Q: What does SevenNet-l3i5 (machine-learned potential) give for Ba2CuZn (P63/mmc, no. 194)?
A: The volume is 39.4 Å³/atom.

Q: What does r²SCAN+D3(BJ)-ATM give for a phosphorus substitutional on carbon (next to 4 Hf and 2 Zr) in HfZr2C3 (I4/mmm, no. 139) (1 in 15)?
A: The substitution energy is 0.06 eV.

Task: estimate the r2SCAN result for ZrTiIr (C2/m).
Answer: lattice constant a 8.979 Å, lattice constant b 5.376 Å and lattice constant c 5.510 Å

Q: What does r2SCAN give for Pd8SbTe2 (C2/m, no. 12)?
A: The density of states within about 0.4 eV of the Fermi level is 0.445 states/eV per atom.